Computed values

amorphous InGaZnO4 of low density (5.53 g/cm³), O atom (neighbours Ga at 1.85 Å (which has 4 O), Ga at 1.86 Å (3 O), In at 2.22 Å (5 O); 3.1 Å from the defect) at an O vacancy (charge +1; the missing O was bonded to 2 In and 1 Ga; nearest metals Ga at 1.8 Å, In at 2.4 Å, In at 3.0 Å, Zn at 3.1 Å and In at 3.4 Å) | LAK on r²SCAN geometries (remark: not checked against measurements; a learned potential made the glass; it may ionize in a larger cell; this form is never the stable one in HSE06) | ¹⁷O Fermi contact term: -81.0 MHz | principal value of A(¹⁷O) with the smallest magnitude: -74.1 MHz | principal ¹⁷O hyperfine coupling constant of intermediate magnitude: -74.4 MHz | ¹⁷O hyperfine principal value (largest in magnitude): -94.5 MHz